Simulation summary

r2SCAN gives La3PdZn2 (P4/mmm, no. 123) (remark: metallic, and in good metals electrons carry most of the heat) a B/G ratio of 2.97, a longitudinal speed of sound of 3.41 km/s, a transverse sound velocity of 1.64 km/s, a Debye velocity of 1.85 km/s, a θ_D of 186 K and a minimum lattice thermal conductivity of 0.43 W m-1 K-1.

r2SCAN predicts that Sr3RuN3 (P63/m, no. 176) (remark: metallic, and in good metals electrons carry most of the heat) has a B/G ratio of 1.73, a longitudinal speed of sound of 4.86 km/s, a transverse sound velocity of 2.77 km/s, a Debye velocity of 3.08 km/s, a θ_D of 340 K and a minimum lattice thermal conductivity of 0.79 W m-1 K-1.

r2SCAN predicts that VNiAl (Cmcm) (remark: metallic, and in good metals electrons carry most of the heat) has a B/G ratio of 2.05, a longitudinal speed of sound of 6.51 km/s, a transverse sound velocity of 3.54 km/s, a Debye velocity of 3.95 km/s, a θ_D of 508 K and a minimum lattice thermal conductivity of 1.4 W m-1 K-1.

r2SCAN gives La4B4Cl5 (C2/m, no. 12) (remark: metallic, and in good metals electrons carry most of the heat) a B/G ratio of 1.72, a longitudinal speed of sound of 3.70 km/s, a transverse sound velocity of 2.11 km/s, a Debye velocity of 2.35 km/s, a θ_D of 249 K and a minimum lattice thermal conductivity of 0.56 W m-1 K-1.

r2SCAN gives V5W5Si6 (Amm2, no. 38) (remark: metallic, and in good metals electrons carry most of the heat) a B/G ratio of 1.71, a longitudinal speed of sound of 6.53 km/s, a transverse sound velocity of 3.74 km/s, a Debye velocity of 4.16 km/s, a θ_D of 521 K and a minimum lattice thermal conductivity of 1.4 W m-1 K-1.

r2SCAN+rVV10 predicts that Cs2Li2NpS4 (C2/m, no. 12) has a B/G ratio of 1.75, a longitudinal speed of sound of 3.74 km/s, a transverse sound velocity of 2.13 km/s, a Debye velocity of 2.37 km/s, a θ_D of 239 K and a minimum lattice thermal conductivity of 0.51 W m-1 K-1.

r2SCAN gives MgPd2Al (P4/mmm, no. 123) (remark: metallic, and in good metals electrons carry most of the heat) a B/G ratio of 2.93, a longitudinal speed of sound of 5.18 km/s, a transverse sound velocity of 2.51 km/s, a Debye velocity of 2.82 km/s, a θ_D of 342 K and a minimum lattice thermal conductivity of 0.94 W m-1 K-1.

r2SCAN gives Ta5Rh (C2/m, no. 12) (remark: metallic, and in good metals electrons carry most of the heat) a B/G ratio of 2.56, a longitudinal speed of sound of 4.57 km/s, a transverse sound velocity of 2.32 km/s, a Debye velocity of 2.60 km/s, a θ_D of 299 K and a minimum lattice thermal conductivity of 0.77 W m-1 K-1.

r2SCAN predicts that HfPdAu (I4mm, no. 107) (remark: metallic, and in good metals electrons carry most of the heat) has a B/G ratio of 2.66, a longitudinal speed of sound of 4.18 km/s, a transverse sound velocity of 2.09 km/s, a Debye velocity of 2.35 km/s, a θ_D of 269 K and a minimum lattice thermal conductivity of 0.69 W m-1 K-1.

r2SCAN+rVV10 predicts that Ba3SrS (Pm-3m) (remark: metallic, and in good metals electrons carry most of the heat) has a B/G ratio of 1.76, a longitudinal speed of sound of 3.04 km/s, a transverse sound velocity of 1.73 km/s, a Debye velocity of 1.92 km/s, a θ_D of 154 K and a minimum lattice thermal conductivity of 0.26 W m-1 K-1.

r2SCAN predicts that VCoRuZn (F-43m) (remark: metallic, and in good metals electrons carry most of the heat) has a B/G ratio of 2.17, a longitudinal speed of sound of 6.04 km/s, a transverse sound velocity of 3.23 km/s, a Debye velocity of 3.61 km/s, a θ_D of 464 K and a minimum lattice thermal conductivity of 1.3 W m-1 K-1.

r2SCAN+rVV10 gives C16H4N4Cl4 (P-1, no. 2) a B/G ratio of 1.93, a longitudinal speed of sound of 3.67 km/s, a transverse sound velocity of 2.03 km/s, a Debye velocity of 2.26 km/s, a θ_D of 292 K and a minimum lattice thermal conductivity of 0.81 W m-1 K-1.

r2SCAN gives YAuAl (Pnma, no. 62) (remark: metallic, and in good metals electrons carry most of the heat) a B/G ratio of 2.00, a longitudinal speed of sound of 4.50 km/s, a transverse sound velocity of 2.47 km/s, a Debye velocity of 2.75 km/s, a θ_D of 298 K and a minimum lattice thermal conductivity of 0.70 W m-1 K-1.

r2SCAN predicts that CaB9N (R-3m, no. 166) has a B/G ratio of 1.20, a longitudinal speed of sound of 12.7 km/s, a transverse sound velocity of 7.99 km/s, a Debye velocity of 8.79 km/s, a θ_D of 1296 K and a minimum lattice thermal conductivity of 3.9 W m-1 K-1.

r2SCAN gives SrFe2Al9 (P6/mmm, no. 191) (remark: metallic, and in good metals electrons carry most of the heat) a B/G ratio of 1.57, a longitudinal speed of sound of 6.59 km/s, a transverse sound velocity of 3.87 km/s, a Debye velocity of 4.29 km/s, a θ_D of 490 K and a minimum lattice thermal conductivity of 1.2 W m-1 K-1.

r2SCAN gives Hf2ZrC3 (Pnma, no. 62) (remark: metallic, and in good metals electrons carry most of the heat) a B/G ratio of 1.28, a longitudinal speed of sound of 6.81 km/s, a transverse sound velocity of 4.21 km/s, a Debye velocity of 4.64 km/s, a θ_D of 593 K and a minimum lattice thermal conductivity of 1.6 W m-1 K-1.

r2SCAN predicts that TmAl3 (Pm-3m, no. 221) (remark: metallic, and in good metals electrons carry most of the heat) has a B/G ratio of 1.19, a longitudinal speed of sound of 5.73 km/s, a transverse sound velocity of 3.61 km/s, a Debye velocity of 3.97 km/s, a θ_D of 448 K and a minimum lattice thermal conductivity of 1.0 W m-1 K-1.

r2SCAN gives Ag4AuGa3 (I4/mmm) (remark: metallic, and in good metals electrons carry most of the heat) a B/G ratio of 6.87, a longitudinal speed of sound of 3.31 km/s, a transverse sound velocity of 1.16 km/s, a Debye velocity of 1.32 km/s, a θ_D of 152 K and a minimum lattice thermal conductivity of 0.47 W m-1 K-1.

r2SCAN gives 4H-AlN a B/G ratio of 1.58, a longitudinal speed of sound of 10.9 km/s, a transverse sound velocity of 6.38 km/s, a Debye velocity of 7.07 km/s, a θ_D of 964 K and a minimum lattice thermal conductivity of 2.8 W m-1 K-1. Measurements on AlN (wurtzite, P63mc) find a longitudinal speed of sound of 11354 m/s, a transverse speed of sound of 6333 m/s and a Debye temperature of 950 K (0 K, calorimetric).

r2SCAN gives Hf6RhSn2 (P-62m, no. 189) (remark: metallic, and in good metals electrons carry most of the heat) a B/G ratio of 1.96, a longitudinal speed of sound of 4.21 km/s, a transverse sound velocity of 2.32 km/s, a Debye velocity of 2.59 km/s, a θ_D of 279 K and a minimum lattice thermal conductivity of 0.65 W m-1 K-1.

r2SCAN+rVV10 predicts that C12H24AgI3S6 (C2/m, no. 12) has a B/G ratio of 1.79, a longitudinal speed of sound of 2.88 km/s, a transverse sound velocity of 1.63 km/s, a Debye velocity of 1.81 km/s, a θ_D of 235 K and a minimum lattice thermal conductivity of 0.65 W m-1 K-1.

r2SCAN gives SrAg3In (Cm) (remark: metallic, and in good metals electrons carry most of the heat) a B/G ratio of 4.41, a longitudinal speed of sound of 3.00 km/s, a transverse sound velocity of 1.25 km/s, a Debye velocity of 1.42 km/s, a θ_D of 145 K and a minimum lattice thermal conductivity of 0.36 W m-1 K-1.

r2SCAN predicts that ScPd4Pt (Cmmm, no. 65) (remark: metallic, and in good metals electrons carry most of the heat) has a B/G ratio of 2.93, a longitudinal speed of sound of 4.66 km/s, a transverse sound velocity of 2.26 km/s, a Debye velocity of 2.54 km/s, a θ_D of 303 K and a minimum lattice thermal conductivity of 0.82 W m-1 K-1.

r2SCAN predicts that SrMg2Al (Cmcm, no. 63) (remark: metallic, and in good metals electrons carry most of the heat) has a B/G ratio of 1.40, a longitudinal speed of sound of 5.12 km/s, a transverse sound velocity of 3.10 km/s, a Debye velocity of 3.42 km/s, a θ_D of 338 K and a minimum lattice thermal conductivity of 0.69 W m-1 K-1.